DFT results

HfZr2S6, Ta on the Hf site (Ta_Hf) in a sheet, 1 out of 4 | DFT (LDA) (remark: doubtful: the k-mesh, or the interpolation on it, may be too coarse) | net spin moment of the cell: 0.009 μB | largest spin moment on one atom: 0.001 μB
rhombohedral BaSrMgPd in R3m | OFR2 | density of states within about 0.4 eV of the Fermi level: 0.780 states/eV per atom
tetragonal AgCu2MnSe4 in I-42m, Pb on the Mn site (Pb_Mn), 1 out of 4 | DFT-r2SCAN | lattice constant a: 5.677 Å | lattice constant c: 11.37 Å | mean distance from the doped site to its 4 nearest neighbours: 2.692 Å | change in volume per atom: 2.699 %
rhombohedral Ni3AuSb8 (0001) in R-3, slab thickness = 3.6 Å | DFT-PBEsol (remark: doubtful) | density of states within about 0.2 eV of the Fermi level: 0.486 states/eV per atom
monoclinic InSbS in Cm | DFT-r2SCAN | hole mass (harmonic mean over directions): 0.544 m_e
orthorhombic trinickel aluminide (Ni3Al) in Pmmn, (100) facet, slab thickness = 8.1 Å | DFT (LDA) | calculated band gap: 0.00 eV [measured: bulk Ni3Al (phase not stated): band gap 0 eV (metallic, no gap)]
rhombohedral strontium stannate (SrSnO3) in R-3c, (11-20) facet, slab thickness = 5.8 Å | PET-OMat-S+D3(BJ) (machine-learned potential) | surface energy: 1.17 J/m²
tetragonal Y4SiAs2Se in I-4m2, Bi on the Se site (Bi_Se), 1 out of 8 | r²SCAN+SOC | density of states within about 0.4 eV of the Fermi level: 0.214 states/eV per atom
tetragonal MnCu3Al4 (110) in P4/mmm, slab thickness = 10.3 Å | DFT-r2SCAN | surface energy: 1.22 J/m²
Zr2Al3, (110) film, about 9 Å thick ({210} on the underlying cubic axes) | DFT-HSE06 | density of states within about 0.2 eV of the Fermi level: 0.498 states/eV per atom
tetragonal germanium (Ge) in P42/mnm, neutral vacancy (Va_Ge) (site 2 of 2), 48 atoms per supercell, pure elements as reference | Tersoff (force field) | defect formation energy: 2.92 eV
monoclinic In7P3AsSb3 in Cm | TM | calculated gap between filled and empty levels: 0.000 eV
tetragonal Ca3Ga2O6 (101) in I4/mmm, slab thickness = 3.7 Å | DFT-HSE06 | ionization potential: 6.55 eV
orthorhombic BaMg5Pt2 (100) in Immm, slab thickness = 10.8 Å | DFT-HSE06 (remark: doubtful: it includes the strain energy of another functional's geometry) | surface energy: 0.81 J/m²
monoclinic Mg3HfNi8 in Cm, neutral Ni antisite on the Mg site (Ni_Mg) (next to 3 Hf, 1 Mg and 12 Ni), 36-atom simulation cell | BEEF-vdW | density of states within about 0.4 eV of the Fermi level: 0.945 states/eV per atom
HfTi4W in Cmmm | r²SCAN+SOC | density of states within about 0.4 eV of the Fermi level: 1.284 states/eV per atom | energy of mixing from Ti5W and Hf5W in the Cmmm structure: 1.467 meV/atom